Simulation summary

With HSE06, we obtain for Ti_i migration in trigonal lanthana (La2O3) in P-3m1 (hexagonal, q = +4) (remark: The lowest form's or the saddle's largest moves, in the smaller cell and then in HSE06, add up to over 0.8 Å, so HSE06's value is less sure) a migration barrier in the (0 0 1) plane of 0.96 eV.
With RPA+ on HSE06's orbitals, we obtain for N_i migration in aluminum oxide (Al2O3) (corundum, q = -3) (remark: this method missed its lab check) a migration energy for three-dimensional diffusion of 2.51 eV.
With RPA+ on r2SCAN's orbitals, we obtain for Cl_i migration in silicon carbide (SiC) (3C, q = +1) (remark: this method missed its lab check) a migration energy for three-dimensional diffusion of 1.74 eV.
Calculations on N_i migration in trigonal germania (GeO2) in P3_121 (α-quartz, q = +3) with r2SCAN yield a migration barrier along [0 0 1] of 1.14 eV and an upper bound to the energy barrier for migration in three dimensions of 1.32 eV.
Calculations on Pd migration by the interstitial mechanism in Si in Fd-3m (diamond-cubic, charge 0) with HSE06 yield a migration barrier in all three dimensions of 0.15 eV.
With HSE06, we obtain for Zr migration by the vacancy mechanism in Ga2O3 (β-phase, on Ga's site, paired with a vacancy of Ga, charge -2) (remark: r2SCAN's barrier changed by -0.36 eV from the smaller supercell to the larger, so it may not be converged in the cell's size; r2SCAN's value in the smaller cell, where this and the later corrections are taken, differs from the larger cell's by 0.36 eV; this method missed its lab check) a migration barrier along [0 1 0] of 2.28 eV.
With CCSD(T) embedded in RPA+, we obtain for migration of the P_N–v_N pair in boron nitride (BN) (hexagonal, q = +1) (remark: r2SCAN's value in the smaller cell, where this and the later corrections are taken, differs from the larger cell's by 0.21 eV; this method missed its lab check) a migration barrier in the (0 0 1) plane of 5.42 eV.
Calculations on migration of the Y_Ga–v_Ga pair in cubic gallium(III) arsenide (GaAs) in F-43m (zinc-blende, q = -3) with HSE06 yield a migration barrier in all three dimensions of 2.35 eV.
With HSE06, we obtain for Be_i migration in orthorhombic hafnia (HfO2) in Pca2_1 (polar orthorhombic, q = +2) a migration barrier along [0 0 1] of 0.87 eV.
With RPA+ on HSE06's orbitals, we obtain for Zn_i migration in boron arsenide (BAs) (zinc-blende, q = 0) (remark: In r2SCAN a form with the displaced host atom further from the guest, or the host further rearranged, lies up to 0.3 eV below the lowest compact form; this method missed its lab check) a migration energy for three-dimensional diffusion of 0.75 eV.
Calculations on migration of the Ga_Zn–v_Zn pair in zinc(II) oxide (ZnO) (wurtzite, q = -1) with CCSD(T) embedded in RPA+ (remark: this method missed its lab check) yield a migration barrier in the (0 0 1) plane of 1.59 eV.
Calculations on Zn_i migration in indium(III) oxide (In2O3) (bixbyite, q = +2) with CCSD(T) embedded in RPA+ (remark: this method missed its lab check) yield a migration energy for three-dimensional diffusion of 0.51 eV.
Calculations on Y vacancy (v_Y) diffusion in orthorhombic Y3SbO7 in Cmcm (ion charge: 3, path: the easiest) with HSE06 on a learned potential's paths yield an activation barrier for hopping of 2.50 eV.
Calculations on Ar_i migration in zinc(II) selenide (ZnSe) (zinc-blende, q = 0) with r2SCAN (remark: this method missed its lab check) yield a migration energy for three-dimensional diffusion of 0.57 eV.
Calculations on Zn migration by the vacancy mechanism in GaN (wurtzite, on Ga's site, paired with a vacancy of Ga, charge -4) with HSE06 (remark: The guest and the vacancy have formal charges of one sign, so they may repel, and be kept together only by the definition; this method missed its lab check) yield a migration barrier in the (0 0 1) plane of 2.29 eV.
Calculations on Ga migration by the interstitial mechanism in AlAs (zinc-blende, charge +1) with RPA+ on r2SCAN's orbitals yield a migration energy for three-dimensional diffusion of 1.27 eV.
Calculations on Zn_i migration in cubic calcium fluoride (CaF2) in Fm-3m (fluorite-type, q = 0) with HSE06 yield a migration barrier in all three dimensions of 1.13 eV.
Calculations on K_i migration in yttria (Y2O3) (bixbyite, q = +1) with CCSD(T) embedded in RPA+ (remark: this method missed its lab check) yield a migration energy for three-dimensional diffusion of 1.70 eV.
Calculations on Si migration by the interstitial mechanism in TiO2 in P42/mnm (rutile, charge +4) with HSE06 yield a migration barrier along [0 0 1] of 0.25 eV.
With r2SCAN, we obtain for Ti migration by the interstitial mechanism in Ge (diamond-cubic, charge +1, unpaired electrons: 3) a migration energy for three-dimensional diffusion of 1.24 eV.
With RPA+ on HSE06's orbitals, we obtain for Li migration by the interstitial mechanism in Si2N2O (orthorhombic, charge +1) (remark: this method missed its lab check) a migration barrier along [0 0 1] of 0.18 eV.
Calculations on Zn_i migration in aluminum nitride (AlN) (wurtzite, q = +2) with RPA+ on r2SCAN's orbitals (remark: this method missed its lab check) yield a migration barrier in the (0 0 1) plane of 0.90 eV.
Calculations on Ni vacancy (v_Ni) diffusion in wolframite-type nickel molybdate (ion charge: 2, path: the easiest) with r2SCAN+U on a learned potential's paths yield an activation barrier for hopping of 1.91 eV.
With r2SCAN, we obtain for Ti_i migration in zinc sulphide (ZnS) (zinc-blende, q = +2, unpaired electrons: 2) (remark: this method missed its lab check) a migration energy for three-dimensional diffusion of 1.21 eV.
With CCSD(T) embedded in RPA+, we obtain for Zn_i migration in magnesia (MgO) (rock-salt, q = 0) (remark: this method missed its lab check) a migration energy for three-dimensional diffusion of 0.96 eV.
Calculations on Sr vacancy (v_Sr) diffusion in trigonal SrBi2O6 in P-31m (ion charge: 2, path: the easiest) with r2SCAN on a learned potential's paths yield an activation barrier for hopping of 2.44 eV.
With HSE06, we obtain for N_i migration in zirconium dioxide (ZrO2) (monoclinic, q = +3) (remark: this method missed its lab check) a migration barrier in the (1 0 0) plane of 1.50 eV.
Calculations on Pb vacancy (v_Pb) diffusion in tetragonal PZT 25/75 (Pb4ZrTi3O12) in I4mm (ion charge: 2, path: the easiest) with HSE06 on a learned potential's paths yield an activation barrier for hopping of 2.71 eV.